DFT results

Compound	Symmetry	Case	Theory	Remark	Result
PrCd2	-	film with its surfaces parallel to the (10-10) planes, about 9 Å thick, with lead in place of the outermost cadmium	MGGAC	-	electronic density of states near the Fermi level (within about 0.2 eV) 0.807 states/eV per atom; spin polarization ratio near the Fermi energy 64.49 %; largest local magnetic moment (spin contribution) 2.291 μ_B
BaHAt	No. 129	neutral interstitial Ba, 24-atom supercell	r2SCAN	doubtful	largest local magnetic moment (spin contribution) 0.363 μ_B